Simulation summary

Compound; Space group; Method; Remark; Result; measured
cubic ErZrRuIr; F-43m; HSE06; 4f moments left out; magnetic moment per atom 0.00 μB/atom; -
orthorhombic AgVO3; Fmmm; r2SCAN; -; "ρ_calc 4.26 g/cm3; energy relative to competing phases 98 meV/atom; cohesive energy 4.97 eV atom⁻¹"; AgVO3 (orthorhombic): density = 5200 kg/m³